Calculated properties

AgSc2S4 (space group Fd-3m, No. 227) by r2SCAN meta-GGA → formation energy -1.5 eV per atom
Ca2YAgS4 (space group P2/m, No. 10) by r2SCAN meta-GGA → formation energy -2.0 eV per atom
Na4Ca2TiAs4 (space group Cc, No. 9) by r2SCAN+rVV10 → formation energy -1.0 eV per atom
FrCo5Se8 (space group C2/m, No. 12) by r2SCAN meta-GGA → formation energy -0.4 eV per atom
CsFeUN3 (space group P21/m, No. 11) by r2SCAN meta-GGA → formation energy -0.8 eV per atom
SrCo2P2N (space group I4/mmm) by r2SCAN meta-GGA → formation energy -0.8 eV per atom
Tl2Cu2SnBr6 (space group C2/m, No. 12) by r2SCAN+rVV10 → formation energy -0.6 eV per atom
Tl3Sc3USe8 (space group R-3m) by r2SCAN+rVV10 → formation energy -1.5 eV per atom
BaSr3Mg (space group C2/m) by r2SCAN meta-GGA → formation energy 0.0 eV per atom
La4Cu2N (space group C2/m) by r2SCAN meta-GGA → formation energy -0.5 eV per atom
La7NiRh4 (space group Cm) by r2SCAN meta-GGA → formation energy -0.6 eV per atom
Ni3Ir (space group P63/mmc, No. 194) by r2SCAN meta-GGA → formation energy 0.0 eV per atom
MnInPuCl6 (space group P-31c) by r2SCAN+U → formation energy -1.8 eV per atom
Ba3Cu2Ga2 (space group C2/m, No. 12) by r2SCAN meta-GGA → formation energy -0.2 eV per atom
Pt8Zn (space group I4/mmm, No. 139) by r2SCAN meta-GGA → formation energy -0.2 eV per atom
Y2Pd4SnGe3 (space group P-4m2, No. 115) by r2SCAN meta-GGA → formation energy -0.8 eV per atom
Sc3Fe2Ge4 (space group P-1, No. 2) by r2SCAN meta-GGA → formation energy -0.6 eV per atom
LaYMgZn (space group P4mm, No. 99) by r2SCAN meta-GGA → formation energy -0.2 eV per atom
C13H15ClMoO3 (space group P-1, No. 2) by r2SCAN+rVV10 → formation energy -0.3 eV per atom
Ca3Al5 (space group Cmcm, No. 63) by r2SCAN meta-GGA → formation energy -0.3 eV per atom
NaAg2MnBr6 (space group R3, No. 146) by r2SCAN+U+rVV10 → formation energy -0.9 eV per atom
Ti6PdGaN2 (space group Fm-3m, No. 225) by r2SCAN meta-GGA → formation energy -1.1 eV per atom
Sr3GaHO4 (space group I4/mcm) by r2SCAN meta-GGA → formation energy -2.4 eV per atom
La2PdPt3Si4 (space group P-4m2, No. 115) by r2SCAN meta-GGA → formation energy -1.2 eV per atom